Simulation summary

Compound; Case; Theory; Remark; Result
gaseous GaOF; name: fluorooxogallium; G0W0@ωB97X-D3(BJ)//ωB97X-D3(BJ); not checked against measurements; EB of occupied level 8 (numbered from the HOMO, degenerate levels grouped) 37.4 eV
gaseous MgH(NEtMe); name: (ethylmethylamido)hydridomagnesium; G0W0@ωB97X-D3(BJ)//ωB97X-D3(BJ); not checked against measurements; "EB of occupied level 8 (numbered from the HOMO, degenerate levels grouped) 14.9 eV; EB of occupied level 9 (numbered from the HOMO, degenerate levels grouped) 15.6 eV; EB of occupied level 10 (numbered from the HOMO, degenerate levels grouped) 15.9 eV; EB of occupied level 11 (numbered from the HOMO, degenerate levels grouped) 19.2 eV; EB of occupied level 12 (numbered from the HOMO, degenerate levels grouped) 21.2 eV; EB of occupied level 13 (numbered from the HOMO, degenerate levels grouped) 24.1 eV"
gaseous ZnCl(NH2); name: amidochlorozinc; G0W0@ωB97X-D3(BJ)//ωB97X-D3(BJ); not checked against measurements; "EB of occupied level 8 (numbered from the HOMO, degenerate levels grouped) 24.5 eV; EB of occupied level 9 (numbered from the HOMO, degenerate levels grouped) 26.3 eV"
gaseous InHCl2; name: dichlorohydridoindium; G0W0@ωB97X-D3(BJ)//ωB97X-D3(BJ); not checked against measurements; "EB of occupied level 8 (numbered from the HOMO, degenerate levels grouped) 24.7 eV; EB of occupied level 9 (numbered from the HOMO, degenerate levels grouped) 26.1 eV; EB of occupied level 10 (numbered from the HOMO, degenerate levels grouped) 26.3 eV"
gaseous AlBr3(SMe2); name: tribromo(dimethyl sulfide)aluminium; G0W0@ωB97X-D3(BJ)//ωB97X-D3(BJ); not checked against measurements; "EB of occupied level 8 (numbered from the HOMO, degenerate levels grouped) 14.5 eV; EB of occupied level 9 (numbered from the HOMO, degenerate levels grouped) 15.7 eV; EB of occupied level 10 (numbered from the HOMO, degenerate levels grouped) 16.1 eV; EB of occupied level 11 (numbered from the HOMO, degenerate levels grouped) 16.6 eV; EB of occupied level 12 (numbered from the HOMO, degenerate levels grouped) 16.9 eV; EB of occupied level 13 (numbered from the HOMO, degenerate levels grouped) 21.2 eV"
gaseous ZnEt(NiPr2); name: (diisopropylamido)(ethyl)zinc; G0W0@ωB97X-D3(BJ)//ωB97X-D3(BJ); not checked against measurements; "EB of occupied level 8 (numbered from the HOMO, degenerate levels grouped) 12.6 eV; EB of occupied level 9 (numbered from the HOMO, degenerate levels grouped) 13.7 eV; EB of occupied level 10 (numbered from the HOMO, degenerate levels grouped) 14.0 eV; EB of occupied level 11 (numbered from the HOMO, degenerate levels grouped) 14.2 eV; EB of occupied level 12 (numbered from the HOMO, degenerate levels grouped) 14.3 eV; EB of occupied level 13 (numbered from the HOMO, degenerate levels grouped) 14.7 eV"
gaseous InH(OMe)2; name: hydridodimethoxoindium; G0W0@ωB97X-D3(BJ)//ωB97X-D3(BJ); not checked against measurements; "EB of occupied level 8 (numbered from the HOMO, degenerate levels grouped) 15.1 eV; EB of occupied level 9 (numbered from the HOMO, degenerate levels grouped) 15.3 eV; EB of occupied level 10 (numbered from the HOMO, degenerate levels grouped) 16.0 eV; EB of occupied level 11 (numbered from the HOMO, degenerate levels grouped) 21.5 eV; EB of occupied level 12 (numbered from the HOMO, degenerate levels grouped) 25.0 eV; EB of occupied level 13 (numbered from the HOMO, degenerate levels grouped) 29.9 eV"
gaseous ZnMe(OSiMe3); name: methyl(trimethylsiloxo)zinc; G0W0@ωB97X-D3(BJ)//ωB97X-D3(BJ); not checked against measurements; "EB of occupied level 8 (numbered from the HOMO, degenerate levels grouped) 14.2 eV; EB of occupied level 9 (numbered from the HOMO, degenerate levels grouped) 14.3 eV; EB of occupied level 10 (numbered from the HOMO, degenerate levels grouped) 15.3 eV; EB of occupied level 11 (numbered from the HOMO, degenerate levels grouped) 17.2 eV; EB of occupied level 12 (numbered from the HOMO, degenerate levels grouped) 17.5 eV; EB of occupied level 13 (numbered from the HOMO, degenerate levels grouped) 21.8 eV"
gaseous ZnMe(OH); name: hydroxo(methyl)zinc; G0W0@ωB97X-D3(BJ)//ωB97X-D3(BJ); not checked against measurements; "EB of occupied level 8 (numbered from the HOMO, degenerate levels grouped) 17.7 eV; EB of occupied level 9 (numbered from the HOMO, degenerate levels grouped) 22.2 eV; EB of occupied level 10 (numbered from the HOMO, degenerate levels grouped) 29.5 eV"
gaseous Zn(allyl)Cl; name: (allyl)chlorozinc; G0W0@ωB97X-D3(BJ)//ωB97X-D3(BJ); not checked against measurements; "EB of occupied level 8 (numbered from the HOMO, degenerate levels grouped) 16.1 eV; EB of occupied level 9 (numbered from the HOMO, degenerate levels grouped) 17.7 eV; EB of occupied level 10 (numbered from the HOMO, degenerate levels grouped) 17.8 eV; EB of occupied level 11 (numbered from the HOMO, degenerate levels grouped) 18.8 eV; EB of occupied level 12 (numbered from the HOMO, degenerate levels grouped) 22.1 eV; EB of occupied level 13 (numbered from the HOMO, degenerate levels grouped) 24.3 eV"
gaseous MgCp2; name: bis(cyclopentadienyl)magnesium; G0W0@ωB97X-D3(BJ)//ωB97X-D3(BJ); not checked against measurements; "EB of occupied level 8 (numbered from the HOMO, degenerate levels grouped) 17.8 eV; EB of occupied level 9 (numbered from the HOMO, degenerate levels grouped) 22.3 eV; EB of occupied level 10 (numbered from the HOMO, degenerate levels grouped) 26.8 eV"
gaseous Mg(OAc)2; name: bis(acetato)magnesium; G0W0@ωB97X-D3(BJ)//ωB97X-D3(BJ); not checked against measurements; "EB of occupied level 8 (numbered from the HOMO, degenerate levels grouped) 18.6 eV; EB of occupied level 9 (numbered from the HOMO, degenerate levels grouped) 24.3 eV; EB of occupied level 10 (numbered from the HOMO, degenerate levels grouped) 30.3 eV; EB of occupied level 11 (numbered from the HOMO, degenerate levels grouped) 33.4 eV"
gaseous ZnCl(NEtMe); name: chloro(ethylmethylamido)zinc; G0W0@ωB97X-D3(BJ)//ωB97X-D3(BJ); not checked against measurements; "EB of occupied level 8 (numbered from the HOMO, degenerate levels grouped) 14.6 eV; EB of occupied level 9 (numbered from the HOMO, degenerate levels grouped) 15.3 eV; EB of occupied level 10 (numbered from the HOMO, degenerate levels grouped) 15.7 eV; EB of occupied level 11 (numbered from the HOMO, degenerate levels grouped) 16.1 eV; EB of occupied level 12 (numbered from the HOMO, degenerate levels grouped) 17.6 eV; EB of occupied level 13 (numbered from the HOMO, degenerate levels grouped) 17.7 eV"
gaseous SrCp2; name: bis(cyclopentadienyl)strontium; G0W0@ωB97X-D3(BJ)//ωB97X-D3(BJ); not checked against measurements; "EB of occupied level 8 (numbered from the HOMO, degenerate levels grouped) 17.5 eV; EB of occupied level 9 (numbered from the HOMO, degenerate levels grouped) 21.9 eV; EB of occupied level 10 (numbered from the HOMO, degenerate levels grouped) 26.2 eV"
gaseous Te(NEt2)(OH); name: (diethylamido)(hydroxo)tellurium; G0W0@ωB97X-D3(BJ)//ωB97X-D3(BJ); not checked against measurements; "EB of occupied level 8 (numbered from the HOMO, degenerate levels grouped) 13.2 eV; EB of occupied level 9 (numbered from the HOMO, degenerate levels grouped) 13.5 eV; EB of occupied level 10 (numbered from the HOMO, degenerate levels grouped) 13.8 eV; EB of occupied level 11 (numbered from the HOMO, degenerate levels grouped) 14.3 eV; EB of occupied level 12 (numbered from the HOMO, degenerate levels grouped) 15.4 eV; EB of occupied level 13 (numbered from the HOMO, degenerate levels grouped) 15.5 eV"
gaseous SnCl4(OH2); name: aquatetrachlorotin; G0W0@ωB97X-D3(BJ)//ωB97X-D3(BJ); not checked against measurements; "EB of occupied level 8 (numbered from the HOMO, degenerate levels grouped) 14.8 eV; EB of occupied level 9 (numbered from the HOMO, degenerate levels grouped) 16.3 eV; EB of occupied level 10 (numbered from the HOMO, degenerate levels grouped) 17.7 eV; EB of occupied level 11 (numbered from the HOMO, degenerate levels grouped) 20.5 eV; EB of occupied level 12 (numbered from the HOMO, degenerate levels grouped) 24.7 eV; EB of occupied level 13 (numbered from the HOMO, degenerate levels grouped) 25.3 eV"
gaseous Sb(SMe)3; name: tris(methanethiolato)antimony; G0W0@ωB97X-D3(BJ)//ωB97X-D3(BJ); not checked against measurements; "EB of occupied level 8 (numbered from the HOMO, degenerate levels grouped) 14.6 eV; EB of occupied level 9 (numbered from the HOMO, degenerate levels grouped) 15.1 eV; EB of occupied level 10 (numbered from the HOMO, degenerate levels grouped) 16.7 eV; EB of occupied level 11 (numbered from the HOMO, degenerate levels grouped) 20.0 eV; EB of occupied level 12 (numbered from the HOMO, degenerate levels grouped) 21.1 eV; EB of occupied level 13 (numbered from the HOMO, degenerate levels grouped) 23.8 eV"
gaseous Zn(CF3)2; name: bis(trifluoromethyl)zinc; G0W0@ωB97X-D3(BJ)//ωB97X-D3(BJ); not checked against measurements; "EB of occupied level 8 (numbered from the HOMO, degenerate levels grouped) 19.2 eV; EB of occupied level 9 (numbered from the HOMO, degenerate levels grouped) 19.2 eV; EB of occupied level 10 (numbered from the HOMO, degenerate levels grouped) 19.9 eV; EB of occupied level 11 (numbered from the HOMO, degenerate levels grouped) 20.1 eV; EB of occupied level 12 (numbered from the HOMO, degenerate levels grouped) 20.1 eV; EB of occupied level 13 (numbered from the HOMO, degenerate levels grouped) 23.3 eV"
gaseous AlH2(CF3); name: dihydrido(trifluoromethyl)aluminium; G0W0@ωB97X-D3(BJ)//ωB97X-D3(BJ); not checked against measurements; "EB of occupied level 8 (numbered from the HOMO, degenerate levels grouped) 19.6 eV; EB of occupied level 9 (numbered from the HOMO, degenerate levels grouped) 23.1 eV; EB of occupied level 10 (numbered from the HOMO, degenerate levels grouped) 37.6 eV; EB of occupied level 11 (numbered from the HOMO, degenerate levels grouped) 40.3 eV"